* In4TeSeS2 (space group P3m1), neutral In-on-S antisite (site 1 of 2), 32-atom cell: hybrid DFT (HSE06) computed energy gap between occupied and unoccupied states 0.000 eV, largest single-site spin moment (m_max) 0.120 μB
* W2S3Se (space group C2/m, monoclinic), Fe dopant on a W site (Fe_W) (next to 4 S and 2 Se), 1 of 8 replaced: r2SCAN+rVV10 computed energy gap between occupied and unoccupied states 0.026 eV
* Mo4S3Te5 (space group Cm), neutral Te vacancy (site 3 of 5), 24-atom cell: DFT-LDA computed energy gap between occupied and unoccupied states 0.000 eV
* V2MnK2O7 (space group P-42_1m, tetragonal), neutral vacant K site (Va_K), supercell of 24 atoms: hybrid DFT (HSE06) computed energy gap between occupied and unoccupied states 1.666 eV, total spin moment per cell 9 μB, largest single-site spin moment (m_max) 4.407 μB